an optimally tuned hybrid (PBE-based, with a spin-orbit correction) predicts that As<sub>6</sub>Ba<sub>4</sub>Cd<sub>3</sub>Li<sub>2</sub> (#63) has a calculated E<sub>g</sub>^dir − E<sub>g</sub> (optimally tuned hybrid) of 0.05 eV.
an optimally tuned hybrid (PBE-based, with a spin-orbit correction) predicts that Ba<sub>2</sub>O<sub>6</sub>SrTe (#148) has a calculated E<sub>g</sub>^dir − E<sub>g</sub> (optimally tuned hybrid) of 0.15 eV.